Calculated properties

a-SiB:H (10 at.% Si, 78 at.% B and 12 at.% H, 2.146 g/cc) by r2SCAN+rVV10 (remark: a learned potential made the glass) -> pressure -0.5 GPa